Computed values

monoclinic Cd2MgS2Se in Cm, neutral interstitial Mg (Mg_i), 36-atom cell, from the pure elements
functional: LDA
remark: doubtful: it includes the strain energy of another functional's geometry
formation energy E_f: 0.99 eV

Ta4IrC2 in Cmcm, neutral Ta-on-Ir antisite, 42-atom cell, from the pure elements
functional: PET-OMat-S (machine-learned potential)
formation energy E_f: 2.50 eV

tetragonal Au3Ba2CaSn4 in P-4m2, neutral O in an interstitial position (O_i), 30-atom cell, from the pure elements
functional: r2SCAN
formation energy E_f: -3.23 eV

trigonal ordered W0.5Mo0.5SSe0.5Te0.5 in P3m1, neutral Mo vacancy (VMo) (next to 6 Te), 36-atom cell, from the pure elements
functional: r2SCAN
remark: doubtful: it includes the strain energy of another functional's geometry
formation energy E_f: 2.49 eV

rhombohedral ordered ZnS0.125Se0.875 in R3m, neutral Zn vacancy (VZn) (site 6 of 8), 48-atom cell, from the pure elements
functional: r2SCAN+rVV10
remark: doubtful: it includes the strain energy of another functional's geometry
formation energy E_f: 3.82 eV

Ga4N3As in Pm, neutral As vacancy (site 1 of 2), 32-atom cell, from the pure elements
functional: WC
remark: doubtful: it includes the strain energy of another functional's geometry
formation energy E_f: -0.60 eV

SrLaAg2Ge2 in P-3m1, neutral H interstitial, 24-atom cell, from the pure elements
functional: r2SCAN+SOC
remark: doubtful: it includes the strain energy of another functional's geometry
formation energy E_f: -0.31 eV

monoclinic GaInN3Sc in C2/m, neutral H in an interstitial position (H_i), 24-atom cell, from the pure elements
functional: r2SCAN
formation energy E_f: 2.04 eV

orthorhombic Ge2Si4Sn in Imm2, neutral Ge-on-Sn antisite defect (GeSn) (next to 2 Ge and 2 Si), 28-atom cell, from the pure elements
functional: HSE06
remark: doubtful: it includes the strain energy of another functional's geometry
formation energy E_f: -0.34 eV

orthorhombic Al7CuNiPt3 in Amm2, neutral Al vacancy (VAl) (site 4 of 5), 24-atom cell, from the pure elements
functional: WC
remark: doubtful: it includes the strain energy of another functional's geometry
formation energy E_f: 2.58 eV

Nb2V5Mo5 in C2/m, neutral V-on-Nb antisite, 36-atom cell, from the pure elements
functional: r2SCAN
formation energy E_f: -0.09 eV

tetragonal CrMnSi2Y in I-4m2, neutral C in an interstitial position (C_i), 25-atom cell, from the pure elements
functional: r2SCAN+rVV10
formation energy E_f: 1.27 eV

ScAlCl6 in R3, neutral Cl-on-Al antisite, 32-atom cell, from the pure elements
functional: r2SCAN+D3(BJ)
formation energy E_f: 9.25 eV

cubic F6KMnRb in F-43m, neutral K vacancy (VK), 36-atom cell, from the pure elements
functional: r2SCAN+rVV10
formation energy E_f: 7.30 eV

BaCaBiBr in R-3m, neutral Ca vacancy, 32-atom cell, from the pure elements
functional: r2SCAN
formation energy E_f: 3.85 eV

monoclinic Br5Cs2Tl3 in C2/m, neutral Tl vacancy (VTl) (6-fold site), 30-atom cell, from the pure elements
functional: r2SCAN
formation energy E_f: 2.40 eV

rhombohedral sodium hexafluorogallate (Na3GaF6) in R-3, neutral interstitial F (F_i), 30-atom cell, from the pure elements
functional: SevenNet-0 (machine-learned potential)
formation energy E_f: 0.13 eV

monoclinic ordered Mg0.125Zn0.875S0.625Se0.375 in Cm, neutral S vacancy (VS) (site 5 of 5), 32-atom cell, from the pure elements
functional: r2SCAN+D3(BJ)
formation energy E_f: 4.32 eV

trigonal As2Na2Th in P-3m1, neutral As vacancy (VAs), 45-atom cell, from the pure elements
functional: LDA
remark: doubtful: it includes the strain energy of another functional's geometry
formation energy E_f: 3.52 eV

Mg2Zr3Pd3 in P63/mcm, neutral Mg-on-Zr antisite, 32-atom cell, from the pure elements
functional: MACE-MPA-0 (machine-learned potential)
formation energy E_f: 0.07 eV

Y8Ge5Te in I-4, neutral Te interstitial, 28-atom cell, from the pure elements
functional: PET-OMat-S (machine-learned potential)
formation energy E_f: 0.70 eV

hexagonal C2InMgTi4 in P-6m2, neutral Ti-on-In antisite defect (TiIn), 32-atom cell, from the pure elements
functional: r2SCAN
formation energy E_f: 1.16 eV

trigonal S8Sn3Ta in P-3m1, neutral S vacancy (VS) (site 1 of 4), 36-atom cell, from the pure elements
functional: rVV10
formation energy E_f: 2.63 eV

TlMnVCl6 in P312, neutral Cu interstitial, 27-atom cell, from the pure elements
functional: LDA
remark: doubtful: it includes the strain energy of another functional's geometry
formation energy E_f: 0.61 eV

tetragonal CaPt3Si in I4mm, neutral Si vacancy (VSi), 25-atom cell, from the pure elements
functional: r2SCAN
formation energy E_f: 3.69 eV

orthorhombic AlV3 in Cmmm, neutral Al vacancy (Vac_Al), 36-atom cell, Al-rich
functional: PBEsol
formation energy E_f: 2.02 eV

SnGe2Si5 in Pmm2, neutral Ge vacancy (site 1 of 2), 32-atom cell, from the pure elements
functional: r2SCAN
formation energy E_f: 2.13 eV

monoclinic ordered GeSb2S0.5Te3.5 in Cm, neutral Te vacancy (VTe) (site 5 of 7), 42-atom cell, from the pure elements
functional: r2SCAN+rVV10
formation energy E_f: 1.26 eV

monoclinic ordered PtSe1.5Te0.5 in P2/m, neutral Se vacancy (VSe) (site 3 of 3), 24-atom cell, from the pure elements
functional: r2SCAN
remark: doubtful: it includes the strain energy of another functional's geometry
formation energy E_f: 1.86 eV

trigonal Mg3MnN3 in P-3, neutral H in an interstitial position (H_i), 42-atom cell, from the pure elements
functional: PBEsol
formation energy E_f: 0.37 eV

tetragonal ordered Hf0.25Zr0.5Ti0.25N in I-4m2, neutral Zr-on-Ti antisite defect (ZrTi), 32-atom cell, from the pure elements
functional: PET-OMat-S (machine-learned potential)
formation energy E_f: -0.24 eV

tetragonal Mo2NbSi8W in P4/mmm, neutral Si vacancy (VSi) (next to 4 Mo, 1 Nb and 5 Si), 48-atom cell, from the pure elements
functional: r2SCAN-L
remark: doubtful: it includes the strain energy of another functional's geometry
formation energy E_f: 2.46 eV